Computed values

* a-Ga-Zn-O (cation ratio Ga:Zn = 1:5), Zn atom (bonded to 4 O at 1.93 to 2.01 Å), quenched, defect-free, sample ID 7: LAK on r²SCAN geometries (remark: such values missed their lab check; a learned potential made the glass) electric quadrupole interaction constant C_Q(⁶⁷Zn) 27.8 MHz
* low-density amorphous structure of InGaZnO₄ at 5.53 grams per cubic centimetre, Zn atom (bonded to 4 O; 3.58 Å from the defect) at two interstitial H from a split H2 (charge 0; as one H on metal and a hydroxyl; the metals nearest to either H are Zn at 1.7 Å, Zn at 1.7 Å, Zn at 2.3 Å, Ga at 2.4 Å and Ga at 2.6 Å): r2SCAN meta-GGA (remark: such values missed their lab check; a learned potential made the glass) electric quadrupole interaction constant C_Q(⁶⁷Zn) -27.9 MHz, quadrupole asymmetry parameter η 0.86
* In-Ga-Zn oxide (amorphous, 1:1:4 metal atomic ratio), Zn atom (bonded to 4 O; 2.87 Å from the defect) at interstitial H (charge -1; as a hydroxyl; nearest metals Zn at 2.3 Å, Zn at 2.5 Å, Zn at 2.5 Å, Zn at 2.6 Å and Zn at 2.9 Å): HSE06 on r²SCAN geometries (remark: such values missed their lab check; a learned potential made the glass; metals trap two of the electrons, and in HSE06 such forms are almost never as stable as charge +1; includes a lasting rearrangement of the glass) electric quadrupole interaction constant C_Q(⁶⁷Zn) 18.6 MHz
* a-In-Zn-O (cation ratio In:Zn = 1:2), Zn atom (with a share of the trapped electrons; neighbours O at 1.94, 2.03 and 2.03 Å; nearest metal Zn at 2.47 Å; 1.72 Å from the defect) at an O vacancy (charge 0; the missing O was bonded to 5 Zn; nearest metals Zn at 1.7 Å, Zn at 1.8 Å, Zn at 2.0 Å, Zn at 2.1 Å and Zn at 2.5 Å): r2SCAN meta-GGA (remark: such values missed their lab check; a learned potential made the glass; it may ionize in a larger cell) electric quadrupole interaction constant C_Q(⁶⁷Zn) -12.5 MHz, quadrupole asymmetry parameter η 0.56
* In-Ga-Zn oxide (amorphous, 3:1:2 metal atomic ratio), Zn atom (bonded to 5 O; 3.75 Å from the defect) at an O vacancy holding two H (charge 0; as two H on metals; the missing O was bonded to 2 In, 1 Ga and 1 Zn; nearest metals In at 2.0 Å, In at 2.2 Å, Ga at 2.3 Å, Zn at 2.8 Å and Ga at 3.3 Å): r2SCAN meta-GGA (remark: such values missed their lab check; a learned potential made the glass; includes a lasting rearrangement of the glass) electric quadrupole interaction constant C_Q(⁶⁷Zn) 16.8 MHz, quadrupole asymmetry parameter η 0.54
* a-Ga-Zn-O (cation ratio Ga:Zn = 1:1), Zn atom (bonded to 4 O at 1.93 to 2.14 Å), quenched, defect-free, sample ID 7: LAK on r²SCAN geometries (remark: such values missed their lab check; a learned potential made the glass) electric quadrupole interaction constant C_Q(⁶⁷Zn) 28.6 MHz
* In-Ga-Zn oxide (amorphous, 1:4:1 metal atomic ratio), Zn atom (bonded to 4 O; 3.01 Å from the defect) at an O vacancy holding one H (charge -1; as H on metal; the missing O was bonded to 1 In, 1 Ga and 1 Zn; nearest metals Zn at 2.2 Å, Ga at 2.2 Å, In at 2.5 Å, Ga at 2.8 Å and Zn at 3.1 Å): r2SCAN meta-GGA (remark: such values missed their lab check; a learned potential made the glass; it may ionize in a larger cell; metals trap two of the electrons, and in HSE06 such forms are almost never as stable as charge +1) electric quadrupole interaction constant C_Q(⁶⁷Zn) 10.2 MHz, quadrupole asymmetry parameter η 0.34
* a-Ga-Zn-O (cation ratio Ga:Zn = 2:1), Zn atom (bonded to 4 O at 1.89 to 2.41 Å), quenched, defect-free, sample ID 7: r²SCAN with semicore states (remark: such values missed their lab check; a learned potential made the glass) electric quadrupole interaction constant C_Q(⁶⁷Zn) 36.8 MHz
* a-In-Zn-O (cation ratio In:Zn = 1:5), Zn atom (bonded to 4 O; 2.54 Å from the defect) at interstitial H (charge -1; as a hydroxyl; nearest metals Zn at 2.4 Å, Zn at 2.4 Å, Zn at 2.5 Å, Zn at 2.6 Å and Zn at 2.6 Å): LAK on r²SCAN geometries (remark: such values missed their lab check; a learned potential made the glass; it may ionize in a larger cell; metals trap two of the electrons, and in HSE06 such forms are almost never as stable as charge +1; includes a lasting rearrangement of the glass) electric quadrupole interaction constant C_Q(⁶⁷Zn) 18.4 MHz
* amorphous In-Zn oxide (In:Zn = 1:3), Zn atom (bonded to 4 O; 3.37 Å from the defect) at interstitial H (charge -1; as H on metal; nearest metals Zn at 1.6 Å, Zn at 2.4 Å, Zn at 2.4 Å, Zn at 2.7 Å and Zn at 3.2 Å): r2SCAN meta-GGA (remark: such values missed their lab check; a learned potential made the glass; usually not the lowest form at this charge; includes a lasting rearrangement of the glass) electric quadrupole interaction constant C_Q(⁶⁷Zn) -12.1 MHz, quadrupole asymmetry parameter η 0.50
* In-Ga-Zn oxide (amorphous, 4:1:1 metal atomic ratio), Zn atom (bonded to 5 O; 3.37 Å from the defect) at an O vacancy holding two H (charge +2; as one H on metal and a hydroxyl; the missing O was bonded to 4 In; nearest metals In at 2.1 Å, In at 2.3 Å, In at 2.5 Å, In at 2.6 Å and Ga at 3.3 Å): r2SCAN meta-GGA (remark: such values missed their lab check; a learned potential made the glass) electric quadrupole interaction constant C_Q(⁶⁷Zn) -13.7 MHz, quadrupole asymmetry parameter η 0.83
* a-Ga-Zn-O (cation ratio Ga:Zn = 5:1), Zn atom (bonded to 4 O; 3.55 Å from the defect) at an O vacancy (charge 0; the missing O was bonded to 3 Ga; nearest metals Ga at 1.5 Å, Ga at 1.6 Å, Ga at 2.2 Å, Ga at 3.1 Å and Zn at 3.5 Å): r2SCAN meta-GGA (remark: such values missed their lab check; a learned potential made the glass) electric quadrupole interaction constant C_Q(⁶⁷Zn) -26.7 MHz, quadrupole asymmetry parameter η 0.54
* In-Ga-Zn oxide (amorphous, 1:1:2 metal atomic ratio), Zn atom (bonded to 5 O at 1.92 to 2.33 Å), quenched, defect-free, sample ID 8: LAK on r²SCAN geometries (remark: such values missed their lab check; a learned potential made the glass) electric quadrupole interaction constant C_Q(⁶⁷Zn) 23.3 MHz
* In-Ga-Zn oxide (amorphous, 5:1:6 metal atomic ratio), Zn atom (bonded to 4 O at 1.92 to 2.03 Å), quenched, defect-free, sample ID 5: r²SCAN with semicore states (remark: such values missed their lab check; a learned potential made the glass) electric quadrupole interaction constant C_Q(⁶⁷Zn) 18.8 MHz
* In-Ga-Zn oxide (amorphous, 2:3:1 metal atomic ratio), Zn atom (bonded to 4 O; 3.07 Å from the defect) at an O vacancy (charge 0; the missing O was bonded to 2 In and 1 Ga; nearest metals Ga at 1.5 Å, In at 1.7 Å, In at 2.5 Å, Ga at 2.8 Å and Zn at 3.1 Å): r2SCAN meta-GGA (remark: such values missed their lab check; a learned potential made the glass) electric quadrupole interaction constant C_Q(⁶⁷Zn) -21.3 MHz, quadrupole asymmetry parameter η 0.88
* In-Ga-Zn oxide (amorphous, 5:1:3 metal atomic ratio), Zn atom (bonded to 5 O; 3.11 Å from the defect) at interstitial H (charge +1; as a hydroxyl; nearest metals In at 2.5 Å, In at 2.6 Å, Zn at 2.6 Å, In at 2.7 Å and Zn at 2.7 Å): LAK on r²SCAN geometries (remark: such values missed their lab check; a learned potential made the glass) electric quadrupole interaction constant C_Q(⁶⁷Zn) -20.6 MHz
* In-Ga-Zn oxide (amorphous, 2:1:3 metal atomic ratio), Zn atom (bonded to 4 O; 3.26 Å from the defect) at an O vacancy holding one H (charge -1; as H on metal; the missing O was bonded to 2 In and 2 Zn; nearest metals In at 1.4 Å, In at 2.3 Å, Zn at 2.4 Å, Zn at 3.1 Å and Zn at 3.1 Å): LAK on r²SCAN geometries (remark: such values missed their lab check; a learned potential made the glass; it may ionize in a larger cell; metals trap two of the electrons, and in HSE06 such forms are almost never as stable as charge +1) electric quadrupole interaction constant C_Q(⁶⁷Zn) 31.9 MHz
* a-In-Zn-O (cation ratio In:Zn = 1:1), Zn atom (with a share of the trapped electrons; neighbours O at 1.97, 1.97 and 2.03 Å; nearest metal Zn at 2.77 Å; 1.75 Å from the defect) at an O vacancy with one H 2.3 Å away (charge -1; as H on metal; the missing O was bonded to 1 In and 3 Zn; the metals nearest to the vacant site are In at 1.5 Å, Zn at 1.7 Å, Zn at 1.9 Å, Zn at 2.4 Å and Zn at 3.4 Å): HSE06 on r²SCAN geometries (remark: such values missed their lab check; a learned potential made the glass; it may ionize in a larger cell; metals trap two of the electrons, and in HSE06 such forms are almost never as stable as charge +1) electric quadrupole interaction constant C_Q(⁶⁷Zn) -14.5 MHz, quadrupole asymmetry parameter η 0.34
* amorphous In-Ga-Zn oxide (In:Ga:Zn = 2:1:2), Zn atom (bonded to 4 O; 3.69 Å from the defect) (the lower in coupling of 2 such) at an O vacancy (charge 0; the missing O was bonded to 1 In and 3 Zn; nearest metals Zn at 1.5 Å, In at 1.9 Å, Zn at 2.3 Å, Zn at 2.5 Å and Zn at 3.7 Å): HSE06 on r²SCAN geometries (remark: such values missed their lab check; a learned potential made the glass) electric quadrupole interaction constant C_Q(⁶⁷Zn) -25.4 MHz
* a-Ga-Zn-O (cation ratio Ga:Zn = 1:2), Zn atom (bonded to 4 O; 2.65 Å from the defect) at interstitial H (charge -1; as a hydroxyl; nearest metals Zn at 2.2 Å, Zn at 2.4 Å, Zn at 2.5 Å, Zn at 2.6 Å and Zn at 2.7 Å): LAK on r²SCAN geometries (remark: such values missed their lab check; a learned potential made the glass; metals trap two of the electrons, and in HSE06 such forms are almost never as stable as charge +1; includes a lasting rearrangement of the glass) electric quadrupole interaction constant C_Q(⁶⁷Zn) 18.1 MHz
* a-In-Zn-O (cation ratio In:Zn = 5:1), Zn atom (bonded to 4 O; 3.63 Å from the defect) at interstitial H (charge -1; as H on metal; nearest metals In at 1.8 Å, In at 1.9 Å, In at 3.0 Å, In at 3.5 Å and Zn at 3.6 Å): r2SCAN meta-GGA (remark: such values missed their lab check; a learned potential made the glass; usually not the lowest form at this charge; the sign means little, as η is near 1) electric quadrupole interaction constant C_Q(⁶⁷Zn) -14.6 MHz, quadrupole asymmetry parameter η 0.99
* In-Ga-Zn oxide (amorphous, 1:2:1 metal atomic ratio), Zn atom (bonded to 4 O at 1.94 to 2.08 Å) (the lower in coupling of 2 such), quenched, defect-free, sample ID 7: r²SCAN with semicore states (remark: such values missed their lab check; a learned potential made the glass) electric quadrupole interaction constant C_Q(⁶⁷Zn) 15.0 MHz
* In-Ga-Zn oxide (amorphous, 3:2:1 metal atomic ratio), Zn atom (bonded to 4 O; 3.56 Å from the defect) at an O vacancy holding one H (charge -1; as H on metal; the missing O was bonded to 2 In and 1 Ga; nearest metals Ga at 1.7 Å, In at 1.8 Å, In at 2.2 Å, Ga at 3.1 Å and Ga at 3.4 Å): LAK on r²SCAN geometries (remark: such values missed their lab check; a learned potential made the glass; it may ionize in a larger cell; metals trap two of the electrons, and in HSE06 such forms are almost never as stable as charge +1) electric quadrupole interaction constant C_Q(⁶⁷Zn) 25.0 MHz